intermetallic Ti2VMo2 (R-3m) by PBEsol => volume 15.0 Å³ per atom
Ba6 Ge2 O1 (P21/c) by r2SCAN => volume 37.9 Å³ per atom
indium vanadium molybdenum oxide (In7V8MoO28) (P1) by r2SCAN+U => volume 13.4 Å³ per atom
hafnium aluminum nitride (Hf3Al2N) (P4132) by r2SCAN => volume 16.1 Å³ per atom
Mg7 O16 W1 (P1) by r2SCAN => volume 10.0 Å³ per atom
Ti2CO (R-3m) by r2SCAN => volume 10.0 Å³ per atom
CdZn2O3 (Cmc21) by r2SCAN+rVV10 => volume 13.0 Å³ per atom
cadmium beryllium selenide (Cd3BeSe4) (I-42m) by r2SCAN => volume 25.4 Å³ per atom
Na3Cu2H6 (I4/mmm) by r2SCAN => volume 10.2 Å³ per atom
intermetallic LaCuSn2 (P4/nmm) by r2SCAN => volume 25.4 Å³ per atom
As5 Cs2 Ga3 O18 (C2/c), spin-unpolarized by r2SCAN+rVV10 => volume 15.1 Å³ per atom
Sr2YCu2NbO8 (P4/mmm) by r2SCAN+U => volume 12.5 Å³ per atom
titanium iron cobalt germanide (TiFeCoGe) (F-43m) by r2SCAN => volume 12.2 Å³ per atom
strontium bismuth copper oxide (Sr3Bi4Cu2O12) (P1), spin-unpolarized by r2SCAN => volume 15.0 Å³ per atom
FeB-type TiSi (Pnma) by r2SCAN => volume 14.7 Å³ per atom
As5 Se8 (F-43m) by r2SCAN => volume 26.4 Å³ per atom